Computed values

surface reaction BH₃_ads → BH₂_ads + H_ads on Ir(211) with 3.7 × 10¹⁴ cm⁻² of preadsorbed B, surface cell area 1.09 nm²; harmonic transition-state theory on r2SCAN+rVV10//rev-vdW-DF2 (remark: the same calculation in rev-vdW-DF2 missed its lab check on clean surfaces' barriers; a bond is so stretched that an adsorbate may be little more than its pieces; an adsorbed state may be short-lived; no saddle was found on the path); lg(k_fwd/s⁻¹) at 200 °C: 8.6; lg(k_fwd/s⁻¹) at 300 °C: 9.3; lg(k_fwd/s⁻¹) at 400 °C: 9.8
the reaction (CH3)3CNH2* → CH3C(CH2)(CH3)NH2* + H* on Rh(111) precovered with 1.9 (MeCp) per nm², 1.57 nm² cell; harmonic transition-state theory on optB88-vdW//rev-vdW-DF2 (remark: the same calculation in rev-vdW-DF2 missed its lab check on clean surfaces' barriers; may be too fast, as any rise to the separated fragments isn't counted); lg(k_fwd/s⁻¹) at 200 °C: 3.4; lg(k_fwd/s⁻¹) at 300 °C: 5.0; lg(k_fwd/s⁻¹) at 400 °C: 6.1